Relaxed structures from a DFT study of the gas-phase protolysis Ni(acac)2 + HN(CH3)2 → Ni(N(CH3)2)(acac) + Hacac; Hacac: acetylacetone (enol), acac: acetylacetonate

They can include metastable forms and fragments. Learned potentials proposed many of the starting structures.

A free molecule (7 C, 13 H, 1 N, 1 Ni and 2 O atoms, triplet), relaxed in ωB97X-D3(BJ):
24
pbc="F F F"
Ni -0.95 0.451 -0.076
C 2.948 -1.014 0.824
H 2.738 -1.406 1.831
H 3.448 -0.041 0.95
H 3.619 -1.704 0.296
C 1.638 -0.801 0.099
O 0.829 -0.005 0.655
C 1.408 -1.488 -1.118
H 2.196 -2.147 -1.483
C 0.242 -1.384 -1.885
C 0.115 -2.17 -3.167
H -0.06 -1.471 -4
H 1.004 -2.778 -3.38
H -0.769 -2.823 -3.1
O -0.772 -0.657 -1.596
C -0.938 2.039 2.315
H -0.801 3.139 2.317
H 0.049 1.563 2.384
H -1.52 1.781 3.222
N -1.619 1.602 1.117
C -2.929 2.202 0.976
H -3.584 1.95 1.834
H -3.428 1.854 0.058
H -2.865 3.307 0.928

A free molecule (7 C, 13 H, 1 N, 1 Ni and 2 O atoms, singlet), relaxed in ωB97X-D3(BJ):
24
pbc="F F F"
Ni -0.002 -0.284 -0.796
C 1.205 2.059 2.448
H 0.887 2.122 3.496
H 2.277 1.813 2.403
H 1.075 3.039 1.964
C 0.431 1.021 1.67
O 0.762 0.91 0.446
C -0.567 0.268 2.311
H -0.757 0.457 3.368
C -1.332 -0.716 1.662
C -2.384 -1.479 2.43
H -2.45 -1.164 3.48
H -2.151 -2.554 2.384
H -3.36 -1.336 1.941
O -1.216 -1.037 0.437
C 1.635 -1.175 -2.941
H 1.359 -1.825 -3.794
H 2.467 -0.524 -3.279
H 2.012 -1.82 -2.133
N 0.501 -0.395 -2.489
C 0.004 0.476 -3.534
H -0.339 -0.106 -4.412
H -0.847 1.074 -3.173
H 0.789 1.174 -3.889

The reactants' complex (12 C, 21 H, 1 N, 1 Ni and 4 O atoms, triplet), relaxed in ωB97X-D3(BJ):
39
pbc="F F F"
Ni -0.124 -0.186 -0.279
C 1.082 2.884 -3.064
H 0.555 3.703 -3.571
H 1.535 2.219 -3.816
H 1.905 3.295 -2.459
C 0.177 2.064 -2.17
O 0.744 1.115 -1.554
C -1.19 2.404 -2.089
H -1.536 3.248 -2.687
C -2.149 1.703 -1.33
C -3.595 2.15 -1.386
H -4.204 1.324 -1.785
H -3.95 2.349 -0.363
H -3.741 3.044 -2.007
O -1.92 0.705 -0.584
C 3.111 -3.035 -0.035
H 3.209 -4.04 0.396
H 3.845 -2.361 0.433
H 3.344 -3.072 -1.11
C 1.725 -2.451 0.143
O 1.567 -1.285 -0.324
C 0.74 -3.223 0.795
H 1.023 -4.218 1.139
C -0.597 -2.82 0.989
C -1.561 -3.781 1.654
H -2.375 -4.008 0.948
H -1.081 -4.717 1.969
H -2.017 -3.288 2.526
O -1.093 -1.704 0.653
C 0.417 2.27 1.349
H 1.384 2.385 0.839
H -0.36 2.706 0.706
H 0.449 2.815 2.31
N 0.15 0.84 1.54
H -0.78 0.722 1.933
C 1.133 0.191 2.414
H 1.186 0.677 3.405
H 2.121 0.244 1.935
H 0.871 -0.868 2.537

The reactants' complex (12 C, 21 H, 1 N, 1 Ni and 4 O atoms, triplet), relaxed in ωB97X-V:
39
pbc="F F F"
Ni -0.115 -0.168 -0.251
C 1.096 2.842 -3.065
H 0.572 3.649 -3.597
H 1.556 2.158 -3.797
H 1.914 3.268 -2.463
C 0.183 2.043 -2.16
O 0.744 1.109 -1.513
C -1.187 2.379 -2.096
H -1.539 3.207 -2.715
C -2.137 1.685 -1.318
C -3.589 2.11 -1.374
H -4.19 1.265 -1.749
H -3.941 2.329 -0.354
H -3.753 2.986 -2.017
O -1.887 0.706 -0.551
C 3.101 -3.009 -0.068
H 3.2 -4.03 0.328
H 3.837 -2.352 0.422
H 3.334 -3.008 -1.145
C 1.716 -2.432 0.132
O 1.553 -1.253 -0.304
C 0.731 -3.215 0.771
H 1.007 -4.222 1.091
C -0.6 -2.797 0.979
C -1.58 -3.752 1.629
H -2.404 -3.945 0.924
H -1.118 -4.705 1.92
H -2.02 -3.269 2.516
O -1.075 -1.664 0.664
C 0.417 2.28 1.369
H 1.389 2.404 0.869
H -0.358 2.718 0.724
H 0.438 2.816 2.336
N 0.156 0.845 1.547
H -0.776 0.723 1.939
C 1.137 0.203 2.432
H 1.178 0.692 3.423
H 2.13 0.262 1.962
H 0.881 -0.859 2.557
